Simulation summary

We ran r2SCAN+rVV10 on Zn/La co-doped BaZrO3 perovskite (1 Zn replacing Zr and 2 La replacing Ba per 8 f.u.) (lowest-energy config. found, stress = 0, SG P1, pseudocubic a ≤ b ≤ c) (remark: not checked against measurements; includes local shifts around the defects) and found that its mean polar displacement of Zr along a is 0.010 Å, its mean polar displacement of Zr along b is 0.008 Å and its mean polar displacement of Zr along c is 0.024 Å.